DFT results

| Formula | Space group | System | Functional | Remark | Result |
|---|---|---|---|---|---|
| Ag2 La3 Zn1 | P4/mmm | (110) surface, 10.6 Å slab | WC | - | electronic DOS in a window of about ±0.2 eV centered on the Fermi energy 1.149 states/eV per atom |
| MgIn2Se4 | Fd-3m | Sb substituting for Se, 3.12% Sb | HSEsol | doubtful: this method may have relaxed the cell to another structure than the given one | calculated widest DOS gap near the Fermi level EF 0.562 eV |
| L10 AuCu | P4/mmm | substitutional Ca on the Cu site, site fraction 1/16 | r2SCAN+SOC | doubtful: it includes the strain energy of another functional's geometry | substitution energy E_sub -0.6 eV |
| Ge1 Ru2 Si1 Y1 | I4mm | (100) surface, 6.2 Å slab | r2SCAN+rVV10 | - | electronic DOS in a window of about ±0.2 eV centered on the Fermi energy 0.646 states/eV per atom |
| Hf3 In2 Pd1 Pt2 Zn1 | - | film, in (010) orientation,, approximately 13 Å in thickness, {10-10}-oriented in the parent hexagonal frame, cadmium in place of the outermost indium | PBEsol | - | calculated Eg 0.0 eV |
| Hf4 Mg1 Zr5 | P4/mmm | - | MACE-MPA-0 (machine-learned potential) | - | C44 52.83 GPa; VRH Poisson's ratio 0.329; vL (polycrystal) 3.695 km/s; shear sound speed (polycrystalline) 1.864 km/s; elastic-constant Debye temperature TD 219.5 K |
| Ag3Cu2 | P4/mmm | (110) surface, 8.0 Å film | r2SCAN+SOC | - | electronic DOS in a window of about ±0.2 eV centered on the Fermi energy 0.306 states/eV per atom |
| Ba2SrPd9 | C2/m | - | vdW-DF3-opt1 | doubtful: the average over energy may be far from the value at the Fermi level itself, and can even change the other way | electronic DOS in a window of about ±0.4 eV centered on the Fermi energy 0.685 states/eV per atom |